HSE06-D3(BJ)//r²SCAN+rVV10 run on 2×1-reconstructed Si(001) with all other surface sites terminated by Cl, reaction AlCl3(g) → AlCl2* + Cl* (dissociative adsorption) at the two atoms of one dimer (bare Si and bare Si), computational cell spanning 2.36 nm^2 (remark: not checked against measurements) finished: E(pre-reaction complex) − E(surface) − E(gas-phase reactant) = -2.15 eV, energy change on forming the product from the separated reactants = -2.15 eV
r²SCAN+rVV10 run on α-cristobalite SiO2(101) with 4.9 F per nm², etch step (*O)SiF3 + HCl(g) → *OH + SiClF3(g) (HCl breaking the last Si-O back bond; once the site has reacted with 2 HF), 1.63 nm² cell (remark: not checked against measurements) finished: E_ads = E(surface + reactant) − E(surface) − E(reactant) = -0.30 eV, energy of the separated products relative to the separated reactants = 0.47 eV, energy of reaction for the most favourable site examined, with reactants and products at infinite separation = 0.37 eV, energy change on forming the adsorbed products from the separated reactants = 0.04 eV, desorption energy of the gas-phase product = 0.44 eV